Simulation summary

amorphous In-Ga-Zn oxide (In:Ga:Zn = 2:3:1), Ga atom (bonded to 5 O; 3.34 Å from the defect) at interstitial H (charge -1; as a hydroxyl; nearest metals Zn at 2.2 Å, In at 2.4 Å, In at 2.6 Å, In at 2.8 Å and Ga at 3.3 Å)
functional: r2SCAN meta-GGA
remark: not checked against measurements; a learned potential made the glass; metals trap two of the electrons, and in HSE06 such forms are almost never as stable as charge +1; without the cell's charged background, about 0.2 eV higher per unit of positive charge; with the core hole its sign may differ
Ga 1s binding energy shift without final-state effects, relative to the Ga average in the defect-free film: 0.02 eV
initial-state chemical shift of the Ga 1s XPS binding energy from the same atom's defect-free value: -0.09 eV

amorphous gallium-zinc oxide (2:1 Ga:Zn), Ga atom (bonded to 5 O; to 4 O without the defect; 2.59 Å from the defect) at interstitial H (charge +1; as a hydroxyl; nearest metals Ga at 2.4 Å, Zn at 2.5 Å, Ga at 2.6 Å, Ga at 3.0 Å and Ga at 3.1 Å)
functional: r2SCAN meta-GGA
remark: not checked against measurements; a learned potential made the glass; without the cell's charged background, about 0.2 eV higher per unit of positive charge; with the core hole its sign may differ
Ga 1s binding energy shift without final-state effects, relative to the Ga average in the defect-free film: 0.65 eV
initial-state chemical shift of the Ga 1s XPS binding energy from the same atom's defect-free value: 0.39 eV

amorphous indium-gallium oxide (2:1 In:Ga), Ga atom (bonded to 5 O; 3.13 Å from the defect) at interstitial H (charge +1; as a hydroxyl; nearest metals Ga at 2.5 Å, In at 2.7 Å, In at 2.8 Å, Ga at 3.1 Å and In at 3.1 Å)
functional: r2SCAN meta-GGA
remark: not checked against measurements; a learned potential made the glass; includes a lasting rearrangement of the glass; without the cell's charged background, about 0.2 eV higher per unit of positive charge; with the core hole its sign may differ
Ga 1s binding energy shift without final-state effects, relative to the Ga average in the defect-free film: 0.05 eV
initial-state chemical shift of the Ga 1s XPS binding energy from the same atom's defect-free value: -0.11 eV

amorphous gallium-zinc oxide (1:2 Ga:Zn), Ga atom (bonded to 4 O; 3.88 Å from the defect) at interstitial H (charge +1; as a hydroxyl; nearest metals Zn at 2.3 Å, Zn at 2.4 Å, Ga at 2.5 Å, Zn at 2.8 Å and Zn at 3.0 Å)
functional: r2SCAN meta-GGA
remark: not checked against measurements; a learned potential made the glass; without the cell's charged background, about 0.2 eV higher per unit of positive charge; with the core hole its sign may differ
Ga 1s binding energy shift without final-state effects, relative to the Ga average in the defect-free film: 0.19 eV
initial-state chemical shift of the Ga 1s XPS binding energy from the same atom's defect-free value: -0.02 eV

amorphous indium-gallium oxide (1:5 In:Ga), Ga atom (bonded to 4 O; 2.82 Å from the defect) at interstitial H (charge -1; as a hydroxyl; nearest metals Ga at 2.5 Å, Ga at 2.6 Å, Ga at 2.8 Å, Ga at 3.0 Å and Ga at 3.2 Å)
functional: r2SCAN meta-GGA
remark: not checked against measurements; a learned potential made the glass; metals trap two of the electrons, and in HSE06 such forms are almost never as stable as charge +1; includes a lasting rearrangement of the glass; without the cell's charged background, about 0.2 eV higher per unit of positive charge; with the core hole its sign may differ
Ga 1s binding energy shift without final-state effects, relative to the Ga average in the defect-free film: 0.26 eV
initial-state chemical shift of the Ga 1s XPS binding energy from the same atom's defect-free value: -0.02 eV

amorphous indium-gallium oxide (1:1 In:Ga), Ga atom (bonded to 5 O; 2.64 Å from the defect) at an O vacancy (charge +2; the missing O was bonded to 2 In and 1 Ga; nearest metals In at 1.9 Å, In at 2.3 Å, Ga at 2.6 Å, Ga at 3.1 Å and In at 3.2 Å)
functional: r2SCAN meta-GGA
remark: not checked against measurements; a learned potential made the glass; without the cell's charged background, about 0.2 eV higher per unit of positive charge; with the core hole its sign may differ
Ga 1s binding energy shift without final-state effects, relative to the Ga average in the defect-free film: 0.21 eV
initial-state chemical shift of the Ga 1s XPS binding energy from the same atom's defect-free value: 0.63 eV

amorphous mixed oxide of indium, gallium and zinc in the atomic proportions 1:4:1, Ga atom (bonded to 4 O; to 5 O without the defect; 2.26 Å from the defect) at an O vacancy (charge +2; the missing O was bonded to 3 Ga; nearest metals Ga at 2.3 Å, Ga at 2.3 Å, Ga at 2.9 Å, Zn at 3.0 Å and Ga at 3.0 Å)
functional: r2SCAN meta-GGA
remark: not checked against measurements; a learned potential made the glass; includes a lasting rearrangement of the glass; without the cell's charged background, about 0.2 eV higher per unit of positive charge; with the core hole its sign may differ
Ga 1s binding energy shift without final-state effects, relative to the Ga average in the defect-free film: -0.06 eV
initial-state chemical shift of the Ga 1s XPS binding energy from the same atom's defect-free value: -0.02 eV

Ga2O3 (amorphous), Ga atom (bonded to 4 O; 3.65 Å from the defect) at an O vacancy (charge 0; the missing O was bonded to 3 Ga; nearest metals Ga at 1.4 Å, Ga at 1.7 Å, Ga at 2.3 Å, Ga at 3.3 Å and Ga at 3.4 Å)
functional: r2SCAN meta-GGA
remark: not checked against measurements; a learned potential made the glass; includes a lasting rearrangement of the glass; with the core hole its sign may differ
Ga 1s binding energy shift without final-state effects, relative to the Ga average in the defect-free film: -0.01 eV
initial-state chemical shift of the Ga 1s XPS binding energy from the same atom's defect-free value: -0.39 eV

amorphous mixed oxide of indium, gallium and zinc in the atomic proportions 3:2:1, Ga atom (bonded to 5 O; 3.87 Å from the defect) at an O vacancy holding two H (charge 0; as two H on metals; the missing O was bonded to 2 In and 2 Ga; nearest metals Ga at 1.6 Å, Ga at 1.9 Å, In at 2.9 Å, In at 3.4 Å and In at 3.5 Å)
functional: r2SCAN meta-GGA
remark: not checked against measurements; a learned potential made the glass; includes a lasting rearrangement of the glass; with the core hole its sign may differ
Ga 1s binding energy shift without final-state effects, relative to the Ga average in the defect-free film: 0.42 eV
initial-state chemical shift of the Ga 1s XPS binding energy from the same atom's defect-free value: -0.06 eV

amorphous gallium-zinc oxide (1:1 Ga:Zn), Ga atom (bonded to 4 O; 3.68 Å from the defect) at interstitial H (charge -1; as a hydroxyl; nearest metals Ga at 2.5 Å, Zn at 2.6 Å, Zn at 2.7 Å, Ga at 2.7 Å and Ga at 3.6 Å)
functional: r2SCAN meta-GGA
remark: not checked against measurements; a learned potential made the glass; metals trap two of the electrons; includes a lasting rearrangement of the glass; without the cell's charged background, about 0.2 eV higher per unit of positive charge; with the core hole its sign may differ
Ga 1s binding energy shift without final-state effects, relative to the Ga average in the defect-free film: 0.47 eV
initial-state chemical shift of the Ga 1s XPS binding energy from the same atom's defect-free value: 0.35 eV

InGaZnO4 (amorphous, quench rate = 3 K/ps), Ga atom (bonded to 4 O; 2.44 Å from the defect) at interstitial H (charge -1; as a hydroxyl; nearest metals Ga at 2.4 Å, Ga at 2.4 Å, Zn at 2.6 Å, Ga at 3.2 Å and Ga at 3.3 Å)
functional: r2SCAN meta-GGA
remark: not checked against measurements; a learned potential made the glass; it may ionize in a larger cell; metals trap two of the electrons, and in HSE06 such forms are almost never as stable as charge +1; without the cell's charged background, about 0.2 eV higher per unit of positive charge; with the core hole its sign may differ
Ga 1s binding energy shift without final-state effects, relative to the Ga average in the defect-free film: 0.49 eV
initial-state chemical shift of the Ga 1s XPS binding energy from the same atom's defect-free value: 0.39 eV

amorphous mixed oxide of indium, gallium and zinc in the atomic proportions 5:1:3, Ga atom (bonded to 4 O; 3.33 Å from the defect) at interstitial H (charge -1; as H on metal; nearest metals Zn at 1.7 Å, In at 1.9 Å, Zn at 2.6 Å, In at 3.2 Å and In at 3.3 Å)
functional: r2SCAN meta-GGA
remark: not checked against measurements; a learned potential made the glass; usually not the lowest form at this charge; includes a lasting rearrangement of the glass; without the cell's charged background, about 0.2 eV higher per unit of positive charge; with the core hole its sign may differ
Ga 1s binding energy shift without final-state effects, relative to the Ga average in the defect-free film: -0.30 eV
initial-state chemical shift of the Ga 1s XPS binding energy from the same atom's defect-free value: -0.12 eV

amorphous mixed oxide of indium, gallium and zinc in the atomic proportions 2:1:3, Ga atom (bonded to 4 O; 2.97 Å from the defect) at interstitial H (charge -1; as a hydroxyl; nearest metals Zn at 2.4 Å, Zn at 2.5 Å, Ga at 2.5 Å, In at 2.8 Å and Ga at 3.0 Å)
functional: r2SCAN meta-GGA
remark: not checked against measurements; a learned potential made the glass; metals trap two of the electrons, and in HSE06 such forms are almost never as stable as charge +1; includes a lasting rearrangement of the glass; without the cell's charged background, about 0.2 eV higher per unit of positive charge; with the core hole its sign may differ
Ga 1s binding energy shift without final-state effects, relative to the Ga average in the defect-free film: -0.09 eV
initial-state chemical shift of the Ga 1s XPS binding energy from the same atom's defect-free value: -0.26 eV

amorphous indium-gallium oxide (3:1 In:Ga), Ga atom (bonded to 5 O; to 4 O without the defect; 3.78 Å from the defect) at an O vacancy (charge 0; the missing O was bonded to 3 In and 1 Ga; nearest metals In at 1.5 Å, In at 2.4 Å, Ga at 2.5 Å, In at 2.6 Å and In at 2.8 Å)
functional: r2SCAN meta-GGA
remark: not checked against measurements; a learned potential made the glass; it may ionize in a larger cell; includes a lasting rearrangement of the glass; with the core hole its sign may differ
Ga 1s binding energy shift without final-state effects, relative to the Ga average in the defect-free film: -0.28 eV
initial-state chemical shift of the Ga 1s XPS binding energy from the same atom's defect-free value: 0.13 eV

amorphous mixed oxide of indium, gallium and zinc in the atomic proportions 1:2:1, Ga atom (with a share of the trapped electrons; neighbours O at 1.85, 1.95 and 1.95 Å; nearest metal Ga at 2.46 Å; 6.24 Å from the defect) at interstitial H (charge -1; as a hydroxyl; nearest metals In at 2.7 Å, In at 2.9 Å, Ga at 3.1 Å, Ga at 3.2 Å and In at 3.2 Å)
functional: r2SCAN meta-GGA
remark: not checked against measurements; a learned potential made the glass; metals trap two of the electrons, and in HSE06 such forms are almost never as stable as charge +1; includes a lasting rearrangement of the glass; without the cell's charged background, about 0.2 eV higher per unit of positive charge; with the core hole its sign may differ
Ga 1s binding energy shift without final-state effects, relative to the Ga average in the defect-free film: -0.06 eV
initial-state chemical shift of the Ga 1s XPS binding energy from the same atom's defect-free value: -0.11 eV

amorphous In-Ga-Zn oxide (In:Ga:Zn = 1:1:2), Ga atom (bonded to 4 O; 2.91 Å from the defect) at an O vacancy (charge +2; the missing O was bonded to 2 Ga and 1 Zn; nearest metals Zn at 2.6 Å, Ga at 2.9 Å, Ga at 3.0 Å, Zn at 3.1 Å and Zn at 3.2 Å)
functional: r2SCAN meta-GGA
remark: not checked against measurements; a learned potential made the glass; includes a lasting rearrangement of the glass; without the cell's charged background, about 0.2 eV higher per unit of positive charge; with the core hole its sign may differ
Ga 1s binding energy shift without final-state effects, relative to the Ga average in the defect-free film: 0.67 eV
initial-state chemical shift of the Ga 1s XPS binding energy from the same atom's defect-free value: 0.66 eV

amorphous mixed oxide of indium, gallium and zinc in the atomic proportions 1:3:2, Ga atom (bonded to 4 O; 2.68 Å from the defect) at interstitial H (charge +1; as a hydroxyl; nearest metals Ga at 2.4 Å, In at 2.6 Å, Ga at 2.7 Å, Zn at 2.9 Å and Ga at 3.2 Å)
functional: r2SCAN meta-GGA
remark: not checked against measurements; a learned potential made the glass; without the cell's charged background, about 0.2 eV higher per unit of positive charge; with the core hole its sign may differ
Ga 1s binding energy shift without final-state effects, relative to the Ga average in the defect-free film: 0.26 eV
initial-state chemical shift of the Ga 1s XPS binding energy from the same atom's defect-free value: 0.17 eV

amorphous gallium-zinc oxide (5:1 Ga:Zn), Ga atom (bonded to 4 O; to 5 O without the defect; 2.02 Å from the defect) at an O vacancy (charge 0; the missing O was bonded to 3 Ga; nearest metals Ga at 1.4 Å, Ga at 1.6 Å, Ga at 2.0 Å, Ga at 2.8 Å and Zn at 3.1 Å)
functional: r2SCAN meta-GGA
remark: not checked against measurements; a learned potential made the glass; with the core hole its sign may differ
Ga 1s binding energy shift without final-state effects, relative to the Ga average in the defect-free film: 0.64 eV
initial-state chemical shift of the Ga 1s XPS binding energy from the same atom's defect-free value: 0.48 eV

amorphous mixed oxide of indium, gallium and zinc in the atomic proportions 2:1:1, Ga atom (bonded to 5 O; 2.58 Å from the defect) at two interstitial H from a split H2 (charge 0; as one H on metal and a hydroxyl; the metals nearest to either H are In at 1.7 Å, Zn at 2.5 Å, Ga at 2.6 Å, In at 2.6 Å and Ga at 3.0 Å)
functional: r2SCAN meta-GGA
remark: not checked against measurements; a learned potential made the glass; the structure isn't a minimum in HSE06; with the core hole its sign may differ
Ga 1s binding energy shift without final-state effects, relative to the Ga average in the defect-free film: -0.19 eV
initial-state chemical shift of the Ga 1s XPS binding energy from the same atom's defect-free value: -0.16 eV

amorphous indium-gallium oxide (1:2 In:Ga), Ga atom (bonded to 5 O; to 4 O without the defect; 3.94 Å from the defect) at an O vacancy holding one H (charge +1; as H on metal; the missing O was bonded to 2 In and 2 Ga; nearest metals Ga at 1.9 Å, In at 2.1 Å, In at 2.3 Å, Ga at 2.5 Å and Ga at 3.7 Å)
functional: r2SCAN meta-GGA
remark: not checked against measurements; a learned potential made the glass; the structure isn't a minimum in HSE06; without the cell's charged background, about 0.2 eV higher per unit of positive charge; with the core hole its sign may differ
Ga 1s binding energy shift without final-state effects, relative to the Ga average in the defect-free film: 0.11 eV
initial-state chemical shift of the Ga 1s XPS binding energy from the same atom's defect-free value: -0.07 eV